Calculated properties

MACE-MPA-0 (machine-learned potential) gives AgO8P3 [#12] a volume of 13 Å^3/atom.